Simulation summary

r2SCAN+rVV10 gives CdGa2Se3Te (space group P1, #1) a VBM-referenced center of mass of the occupied Te 5s partial DOS of -10.47 eV, a Te 5p orbital occupancy per atom of 4.4, a VBM-referenced center of mass of the occupied Te 5p partial DOS of -1.87 eV, a Se 4p orbital occupancy per atom of 4.6 and a VBM-referenced center of mass of the occupied Se 4p partial DOS of -2.38 eV.

r2SCAN+rVV10 gives AlKP2Rb2 (space group Ibam, #72) a VBM-referenced center of mass of the occupied P 3p partial DOS of -1.44 eV.

r2SCAN+rVV10 predicts that GePdS3 (space group C2/m, #12) has a VBM-referenced center of mass of the occupied S 3p partial DOS of -3.02 eV.

r2SCAN+U+rVV10 predicts that Cl6InKV (space group P-31c, #163) has a VBM-referenced center of mass of the occupied V 3d partial DOS of -0.84 eV, a Cl 3p orbital occupancy per atom of 5.5 and a VBM-referenced center of mass of the occupied Cl 3p partial DOS of -3.49 eV.

r2SCAN+U predicts that Br4Cs2I2Pu (space group C2/m, #12) has a VBM-referenced center of mass of the occupied I 5p partial DOS of -0.84 eV, a Br 4p orbital occupancy per atom of 5.4 and a VBM-referenced center of mass of the occupied Br 4p partial DOS of -1.50 eV.

r2SCAN+rVV10 gives Ba2CaGaTe5 (space group Cmc2_1, #36) a VBM-referenced center of mass of the occupied Te 5s partial DOS of -10.24 eV, a Te 5p orbital occupancy per atom of 4.9 and a VBM-referenced center of mass of the occupied Te 5p partial DOS of -1.69 eV.

r2SCAN+rVV10 predicts that Br7RbSb2 (space group P-1, #2) has a VBM-referenced center of mass of the occupied Br 4p partial DOS of -1.82 eV.

r2SCAN+rVV10 predicts that ScPaTe4 (space group C2/m) has a VBM-referenced center of mass of the occupied Te 5s partial DOS of -10.29 eV, a Te 5p orbital occupancy per atom of 4.3 and a VBM-referenced center of mass of the occupied Te 5p partial DOS of -1.89 eV.

r2SCAN+U gives Cs3Na2UCl9 (space group P-3m1) a VBM-referenced center of mass of the occupied Cl 3p partial DOS of -1.85 eV.

r2SCAN+rVV10 predicts that NaAgThBr6 (space group P42nm) has a VBM-referenced center of mass of the occupied Br 4p partial DOS of -1.86 eV.

r2SCAN+rVV10 gives BaCuPaSe4 (space group P2_1/m, #11) a VBM-referenced center of mass of the occupied Pa 5f partial DOS of -1.71 eV, a Se 4p orbital occupancy per atom of 4.7 and a VBM-referenced center of mass of the occupied Se 4p partial DOS of -3.00 eV.

r2SCAN+rVV10 predicts that Br5Cs4In (space group I4, #79) has a VBM-referenced center of mass of the occupied Br 4p partial DOS of -1.73 eV.

r2SCAN+rVV10 predicts that CeI2S2 (space group P-1, #2) has a VBM-referenced center of mass of the occupied I 5p partial DOS of -1.64 eV.

r2SCAN predicts that orthorhombic AsCu3S4 has a VBM-referenced center of mass of the occupied S 3p partial DOS of -4.54 eV.

r2SCAN+rVV10 predicts that Rb2Se4SrU (space group P2/m, #10) has a VBM-referenced center of mass of the occupied Se 4p partial DOS of -2.24 eV.

r2SCAN+rVV10 predicts that I6K3Sb (space group P2_1/c, #14) has a VBM-referenced center of mass of the occupied I 5p partial DOS of -1.21 eV.

r2SCAN+rVV10 gives GeIn4Se4 (space group Pa-3, #205) a VBM-referenced center of mass of the occupied Ge 4p partial DOS of -1.92 eV, a Se 4p orbital occupancy per atom of 4.5 and a VBM-referenced center of mass of the occupied Se 4p partial DOS of -2.26 eV.

r2SCAN+rVV10 predicts that CdCl6PbSr (space group P4_2nm, #102) has a VBM-referenced center of mass of the occupied Cl 3p partial DOS of -1.63 eV.

r2SCAN+U+rVV10 predicts that Br6CrNa2Tl (space group R3, #146) has a VBM-referenced center of mass of the occupied Br 4p partial DOS of -1.78 eV.

r2SCAN predicts that CuNa2S3Sb (space group P2_1/c, #14) has a VBM-referenced center of mass of the occupied S 3p partial DOS of -2.70 eV.

r2SCAN+rVV10 predicts that trigonal Ge4Sb2Te7 has a VBM-referenced center of mass of the occupied Sb 5p partial DOS of -4.28 eV, a Te 5s orbital occupancy per atom of 1.8, a VBM-referenced center of mass of the occupied Te 5s partial DOS of -11.52 eV, a Te 5p orbital occupancy per atom of 4.2 and a VBM-referenced center of mass of the occupied Te 5p partial DOS of -3.09 eV.

r2SCAN+rVV10 predicts that In3SCl7 (space group P3m1) has a VBM-referenced center of mass of the occupied Cl 3p partial DOS of -1.86 eV.

r2SCAN gives Cu2KSc3Se6 (space group C2/m, #12) a VBM-referenced center of mass of the occupied Se 4p partial DOS of -2.94 eV.

r2SCAN+rVV10 gives PdSiTe3 (space group C2/m, #12) a VBM-referenced center of mass of the occupied Te 5p partial DOS of -2.79 eV.

r2SCAN+rVV10 predicts that AgCl6SbTl2 (space group P2_1/c, #14) has a VBM-referenced center of mass of the occupied Sb 5s partial DOS of -7.87 eV, a Sb 5p orbital occupancy per atom of 1.9, a Cl 3p orbital occupancy per atom of 5.5 and a VBM-referenced center of mass of the occupied Cl 3p partial DOS of -3.22 eV.

r2SCAN+rVV10 predicts that AcClTe (space group P4/nmm, #129) has a VBM-referenced center of mass of the occupied Te 5p partial DOS of -1.44 eV, a Cl 3p orbital occupancy per atom of 5.3 and a VBM-referenced center of mass of the occupied Cl 3p partial DOS of -4.28 eV.

r2SCAN+rVV10 predicts that Cd3Tl2Sb3 (space group C2/m) has a VBM-referenced center of mass of the occupied Sb 5s partial DOS of -9.05 eV, a Sb 5p orbital occupancy per atom of 4.0 and a VBM-referenced center of mass of the occupied Sb 5p partial DOS of -2.25 eV.

r2SCAN gives Bi2MnGeS6 (space group R3) a VBM-referenced center of mass of the occupied Ge 4s partial DOS of -9.47 eV, a Ge 4p orbital occupancy per atom of 2.1, a S 3p orbital occupancy per atom of 4.7 and a VBM-referenced center of mass of the occupied S 3p partial DOS of -2.78 eV.

r2SCAN+rVV10 gives CsCuNpS3 (space group Cmcm) a VBM-referenced center of mass of the occupied Np 5f partial DOS of -0.78 eV, a S 3p orbital occupancy per atom of 4.7 and a VBM-referenced center of mass of the occupied S 3p partial DOS of -2.71 eV.

r2SCAN+rVV10 predicts that Tl2(SeH)I (space group P21/m) has a VBM-referenced center of mass of the occupied Se 4p partial DOS of -2.38 eV, an I 5p orbital occupancy per atom of 5.3 and a VBM-referenced center of mass of the occupied I 5p partial DOS of -1.70 eV.

r2SCAN gives Cr4CuGaS8 (space group F-43m, #216) a VBM-referenced center of mass of the occupied Cr 3d partial DOS of -2.29 eV, a S 3p orbital occupancy per atom of 4.7 and a VBM-referenced center of mass of the occupied S 3p partial DOS of -3.38 eV.

r2SCAN+rVV10 gives Bi2Cs2LuNa (space group Ibam, #72) a VBM-referenced center of mass of the occupied Bi 6s partial DOS of -9.72 eV, a Bi 6p orbital occupancy per atom of 4.4 and a VBM-referenced center of mass of the occupied Bi 6p partial DOS of -1.07 eV.